DFT results

| Crystal | Symmetry | System | Theory | Remark | Result |
|---|---|---|---|---|---|
| cubic MgNi2Zr | Fm-3m, cubic | - | GGA-PBEsol | - | density of states within about 0.2 eV of the Fermi energy 0.707 states/eV per atom; Fermi velocity averaged over the Fermi surface 4.599 10⁵ m/s |
| tetragonal AgNiRu2 | P4mm, tetragonal | - | HSE06 | - | density of states within about 0.2 eV of the Fermi energy 0.798 states/eV per atom; Fermi velocity averaged over the Fermi surface 4.673 10⁵ m/s |
| tetragonal BaIn3Zn | I-4m2, tetragonal | - | r²SCAN | - | density of states within about 0.2 eV of the Fermi energy 0.358 states/eV per atom; C11 64.84 GPa; C12 22.68 GPa; C13 35.09 GPa; C33 70.00 GPa; C44 -1.02 GPa |
| tetragonal Ag2Cu2Zn | I4/mmm, tetragonal | on the lattice of Pd2Ag2Zn | optB86b-vdW | - | density of states within about 0.2 eV of the Fermi energy 0.297 states/eV per atom |
| W4NbC5 | Amm2 | - | WC | - | density of states within about 0.2 eV of the Fermi energy 0.343 states/eV per atom |
| orthorhombic InZn | Pmmn, orthorhombic | on the lattice of InSn | GGA-PBEsol | - | density of states within about 0.2 eV of the Fermi energy 0.447 states/eV per atom; Fermi velocity averaged over the Fermi surface 10.57 10⁵ m/s; directionally averaged bare plasma frequency 8.621 eV; orientation-averaged ρλ product 8.481 10⁻¹⁶ Ω m² |
| tetragonal Mn4NiPd3 | P4/mmm, tetragonal | - | HISS | - | density of states within about 0.2 eV of the Fermi energy 0.233 states/eV per atom; spin polarization ratio near the Fermi energy -5.86 %; maximum site-projected spin moment 4.542 Bohr magnetons |
| hexagonal Ag2Au3In | P-6m2, hexagonal | - | HISS | - | density of states within about 0.2 eV of the Fermi energy 0.215 states/eV per atom |
| monoclinic C2Ge3Pb3 | Cm, monoclinic | - | AM05 | - | density of states within about 0.2 eV of the Fermi energy 0.309 states/eV per atom |
| orthorhombic NbTa3W4 | Cmmm, orthorhombic | - | LDA | - | density of states within about 0.2 eV of the Fermi energy 0.750 states/eV per atom |
| hexagonal B2Hf4InP | P-6m2, hexagonal | on the lattice of Nb4InB2P | LDA (VWN) | - | density of states within about 0.2 eV of the Fermi energy 0.454 states/eV per atom |
| Ni2Ga2Pb | P-3m1 | - | LDA | - | density of states within about 0.2 eV of the Fermi energy 0.271 states/eV per atom |
| orthorhombic CaCuIr | Imma, orthorhombic | - | LDA | - | density of states within about 0.2 eV of the Fermi energy 0.794 states/eV per atom |
| tetragonal Co2PtSc | P4/mmm, tetragonal | at 10 GPa | GGA-PBEsol | doubtful: it relaxed to a cell whose proportions differ from the given one's by over 8% | density of states within about 0.2 eV of the Fermi energy 1.174 states/eV per atom; Fermi velocity averaged over the Fermi surface 2.499 10⁵ m/s; spin polarization ratio near the Fermi energy -64.16 %; maximum site-projected spin moment 1.292 Bohr magnetons |
| tetragonal Au2TiZn | P4/mmm, tetragonal | on the lattice of ScAu2Zn | LDA | - | density of states within about 0.2 eV of the Fermi energy 0.861 states/eV per atom; Fermi velocity averaged over the Fermi surface 3.636 10⁵ m/s; spin polarization ratio near the Fermi energy 17.25 %; maximum site-projected spin moment 0.486 Bohr magnetons |
| Pt2Te | P63/mmc | +4.5% uniaxial strain along [1-100] | r2SCAN+SOC | - | density of states within about 0.2 eV of the Fermi energy 0.507 states/eV per atom |